DFT results

Q: What does r2SCAN+rVV10 give for the band of the antisymmetric deformation of CH3 bonded to N (mixed with the umbrella of CH3 bonded to N; 12 modes per cell) at the reacting site after the step O-H* + Hf(NMe2)4 → O-Hf(NMe2)3* + HNMe2 on β-Si3N4(0001) with surface densities of 6.0 nm⁻² for OH and 6.0 nm⁻² for NH (computational cell 1.5 nm² in area) (remark: not checked against measurements; the product may have lower forms)?
A: The IR intensity per cell with the field normal to the surface is 31 km/mol.

Q: What does r2SCAN+rVV10 give for the band of the rock of CH2 bonded to C and N (mixed with the rock of CH3 bonded to C; rock of CH3 bonded to N; the higher in wavenumber of 2 such; 2 modes per cell) at the reacting site after the step Ge-H* + Hf(NEtMe)4 → Ge-Hf(NEtMe)3* + HNEtMe on Ge(100)-(2×1), with one H on each dimer atom (1.3 nm² cell) (remark: not checked against measurements; the product may have lower forms)?
A: The IR intensity per cell with the field normal to the surface is 5.2 km/mol.

Q: What does rev-vdW-DF2 give for the band of the C-H stretch of CH3 bonded to N (the lower in wavenumber of 2 such; 2 modes per cell) at the reacting site before the step NMe2* → MeN=CH2* + H* (earlier: NMe2 is adsorbed alone) on clean Ru(0001) (computational cell 1.0 nm² in area) (remark: not checked against measurements)?
A: The IR intensity per cell with the field normal to the surface is 16 km/mol.

Task: estimate the rev-vdW-DF2 result for the band of the antisymmetric N-C stretch of CH3 bonded to N (mixed with the rock of CH3 bonded to N; the lower in wavenumber of 2 such; one mode per cell) at the reacting site before the step NMe2* + H* → HNMe2 (earlier: HNMe2 dissociates at a bond to H) on bare Ir(111) (1.0 nm² cell) (remark: not checked against measurements).
Answer: IR intensity per cell with the field normal to the surface 0.0 km/mol

Task: estimate the GGA-PBEsol result for the band of the antisymmetric deformation of CH3 bonded to Si (6 modes per cell) at the reacting site before the step O-SiMe3* + Al2Me6 → O-Al2Me5* + SiMe4 (earlier: SiMe3(NMe2) binds at O-H and loses NMe2 as HNMe2) on α-cristobalite SiO2(101) surface with 4.9 single silanol groups per nm² (computational cell 1.6 nm² in area) (remark: not checked against measurements).
Answer: IR intensity per cell with the field normal to the surface 13 km/mol

Task: estimate the GGA-PBEsol result for the band of the rock of CH3 bonded to C (mixed with the C-C stretch of CH3 bonded to C; N-C stretch of CH2 bonded to C and N; the 2nd highest in wavenumber of 3 such; one mode per cell) at the reacting site after the step O-H* + Hf(NEtMe)4 → O-Hf(NEtMe)3* + HNEtMe on Si(100)-(2×1):H,OH (one of each per dimer, OH at the same end of every dimer in a row) (computational cell 1.2 nm² in area) (remark: not checked against measurements; the product may have lower forms).
Answer: IR intensity per cell with the field normal to the surface 29 km/mol

Q: What does r2SCAN+rVV10 give for the band of the antisymmetric N-C stretch of CH3 bonded to N (mixed with the skeletal bend at Ga bonded to N and three O; one mode per cell) at the reacting site after the step SiMe3(NMe2) → SiMe3* + NMe2* on β-Ga2O3(010) with no adsorbed species (computational cell 1.4 nm² in area) (remark: not checked against measurements; the product may have lower forms)?
A: The IR intensity per cell with the field normal to the surface is 0.1 km/mol.

Q: What does GGA-PBEsol give for the band of the in-plane vibration of H bonded to three Mo (the lower in wavenumber of 2 such; one mode per cell) at the reacting site after the step SiHMe3 → SiMe3* + H* on clean Mo(110) (computational cell 1.1 nm² in area) (remark: not checked against measurements; the product may have lower forms)?
A: The IR intensity per cell with the field normal to the surface is 0.1 km/mol.

Q: What does GGA-PBEsol give for the band of the Al-F stretch of F bonded to two Al (one mode per cell) at the reacting site after the step MoF6 → MoF5* + F* on clean Al(111) (computational cell 1.1 nm² in area) (remark: not checked against measurements; the product may have lower forms)?
A: The IR intensity per cell with the field normal to the surface is 2.1 km/mol.

Task: estimate the r2SCAN+rVV10 result for the band of the symmetric Hf-O stretch of O bonded to two Hf (one mode per cell) at the reacting site after the step O-H* + O-HfCl3* → (O)2HfCl2* + HCl (earlier: HfCl4 binds at O-H and loses Cl as HCl) on amorphous HfO2 surface with 6.7 OH groups per nm² (computational cell 1.2 nm² in area) (remark: not checked against measurements; one small patch, and a learned potential made the glass; the product may have lower forms).
Answer: IR intensity per cell with the field normal to the surface 57 km/mol

Task: estimate the rev-vdW-DF2 result for the band of the Si-H stretch of SiH3 bonded to O (the highest in wavenumber of 3 such; one mode per cell) at the reacting site before the step O-H* + O-SiH3* → (O)2SiH2* + H2 (earlier: SiH3(NiPr2) binds at O-H and loses NiPr2 as HNiPr2) on amorphous InGaZnO4 surface with 6.9 OH groups per nm² (computational cell 1.2 nm² in area) (remark: not checked against measurements; one small patch, and a learned potential made the glass).
Answer: IR intensity per cell with the field normal to the surface 35 km/mol

Q: What does r2SCAN+rVV10 give for the band of the symmetric N-H stretch of weakly hydrogen-bonded NH2 bonded to Al (2 modes per cell) at the reacting site after the step N-H* + N-Hf(NH2)3* → (N)2Hf(NH2)2* + NH3 (earlier: HfCl4 binds at N-H and loses Cl as HCl, then NH3 replaces the grafted group's Cl with NH2, releasing HCl (three times)) on AlN(10-10) with 1 ML NH2 atop surface Al and 1 ML H atop surface N (one per site) (computational cell 0.9 nm² in area) (remark: not checked against measurements; the product may have lower forms)?
A: The IR intensity per cell with the field normal to the surface is 0.0 km/mol.